DFT results

compound & symmetry & system & method & atomic volume [Å³ per atom] \\
\hline
TiV2Ru & F-43m & at 6 GPa & HSE06 & 13 \\
SnPtPd2 & P4/mmm & -3% equibiaxial strain in (001) & HISS & 15 \\